Simulation summary

CH3OH adsorbed on Ru(0001) precovered with 0.6 cymene per nm², 1.59 nm² cell, cymene: p-cymene | RPBE//rev-vdW-DF2 (remark: the same calculation in rev-vdW-DF2 missed its lab check on clean surfaces; the clean surface's cell may differ in width) | ΔΔE_ads vs. clean surface (positive = weaker binding) 0.12 eV
HCOO adsorbed on Mo(110) precovered with 1.7 C6H6 per nm², 1.75 nm² cell | optB88-vdW//rev-vdW-DF2 (remark: the same calculation in rev-vdW-DF2 missed its lab check on clean surfaces; the clean surface's cell may differ in width) | ΔΔE_ads vs. clean surface (positive = weaker binding) -0.04 eV